DFT results

compound  system  method  remark  segregation energy from an interstitial site in bulk Mo (negative if bound) [eV]
C at the Σ11 (332)[1-10] symmetric tilt grain boundary in bcc Mo  substituting for Mo 0.8 Å from the boundary plane, one solute atom per 0.93 nm²  r²SCAN  this method missed its lab check; the solute relaxes over 1 Å off that site  -0.37